DFT results

crystal	space group	system	theory	computed band gap [eV]	experiment
KCN	No. 9	(010) surface plane, d$_{slab}$ = 4.4 Å	HSE12	7.37	-
MnN	No. 87	-	DFT-LDA	0.00	-
Hf$_2$AlB$_6$	No. 191	-	r²SCAN+SOC	0.00	-
Ca4Bi4O8IBr3	Cm	-	HSE	4.16	-
FeAs$_4$	No. 12	(010) surface plane, d$_{slab}$ = 11.2 Å	HSE12s	0.27	-
MgSc$_2$Zn	No. 123	-	r²SCAN	0.00	-
LaCuAuGe$_2$	No. 119	(100) surface plane, d$_{slab}$ = 10.7 Å	r²SCAN	0.00	-
CaHg$_2$	No. 191	(11$\bar{2}$0) surface plane, d$_{slab}$ = 7.3 Å	r²SCAN	0.00	-
Zr$_4$Pt$_4$SnGeSi$_2$	No. 6	-	r²SCAN+rVV10	1.30	-
Sc$_2$SbTe	No. 166	(11$\bar{2}$0) surface plane, d$_{slab}$ = 8.2 Å	r²SCAN+SOC	0.00	-
MgLaAu2Zn2	C2/m	-	r²SCAN+SOC	0.00	-
Ni$_3$Cu$_4$	No. 12	(001) surface plane, d$_{slab}$ = 5.2 Å	r²SCAN	0.00	-
La$_3$As$_2$S	No. 71	-	HSE	0.00	-
Zr$_2$PtGe$_2$	No. 127	-	HISS	0.00	-
MnNbO4	I-4m2	(100) surface, 7.8 Å film	AM05	0.00	-
scheelite-type LuPO$_4$	-	(001) surface plane, d$_{slab}$ = 5.5 Å	GGA-PBEsol	4.75	bulk LuPO4 (I41/amd): band gap = 8.3 eV
Hg$_2$SeTe	No. 122	(110) surface plane, d$_{slab}$ = 4.5 Å	DFT-LDA	1.10	-
HfTa4C5	I4/mmm	-	GAM	0.00	-
Au$_2$AgIn	No. 119	-	HSE	0.00	-
K$_2$Cd$_2$STe$_2$	No. 12	-	HSE	2.38	-
SrSO$_3$	No. 11	(010) surface plane, d$_{slab}$ = 10.5 Å	HSE06@PBE	5.42	-
MnCrPt$_6$	No. 123	-	DFT-LDA	0.00	-
In$_2$STe$_2$	No. 44	-	HSE	1.91	-
CuGa$_2$Te$_4$	No. 121	(101) surface plane, d$_{slab}$ = 5.2 Å	HISS	0.00	-